With r2SCAN on HSE06 geometries, we obtain for B on Si's site next to Si on Hf's site in HfSiO4 [I41/amd] (charge 0, spin 1/2, about C1 symmetry, nucleus: Si with 4 O at 1.57 to 1.67 Å, 3.25 Å from the atom with the most spin) (remark: a lower, rearranged state exists) a ∫(ρ↑ − ρ↓) dV over the atom's Voronoi cell of 0.000 electrons.
With DD-PBE0 on HSE06 geometries, we obtain for C on O's site next to interstitial H in bixbyite In2O3 [Ia-3] (charge 0, spin 1/2, about C1 symmetry, nucleus: H with 1 C at 1.10 Å, part of the defect, 1.1 Å from the atom with the most spin) (remark: this charge is never the stable one) an A_iso(¹H) of -37.7 MHz, an axial component b of the ¹H hyperfine tensor (with A∥ = a + 2b) of -15.7 MHz and a ∫(ρ↑ − ρ↓) dV over the atom's Voronoi cell of 0.066 electrons.
Calculations on the oxidative attack of H2SO5 in water on the Si–Si bond of SiH2-Si at a (100)-type edge of the hydrogen-terminated Si10 cage model of silicon (3 extra waters included explicitly, relative to the preassociated etchant at 1 M, single-step oxidation path) with ωB97M-V/C-PCM//B3LYP-D4 (remark: this method missed its lab check; another saddle is lower in this method) yield a ΔG‡(25 °C, largest rise from reactants or any earlier minimum) of 164.6 kJ mol⁻¹ and a log10 of the reaction rate per bond in 1/s from the Eyring equation at 25 °C with the preassociated etchant complex at 1 M of -16.0.
With HSE06, we obtain for the Vac(Ge) defect in rutile GeO2 (M_tot = 1 μ_B at q = -3, M_tot = 0 μ_B at q = -4) (remark: such values missed their lab check) an energy released on relaxing charge state -3 from the equilibrium geometry of charge state -4 to its own of 0.97 eV, an electron–phonon coupling strength (Huang–Rhys factor) in charge state -3, from the geometry of charge state -4 of 20, an effective phonon energy at charge -3, -3/-4 configuration coordinate of 40 meV, an energy released on relaxing charge state -4 from the equilibrium geometry of charge state -3 to its own of 1.54 eV, an electron–phonon coupling strength (Huang–Rhys factor) in charge state -4, from the geometry of charge state -3 of 30 and an effective phonon energy at charge -4, -3/-4 configuration coordinate of 46 meV.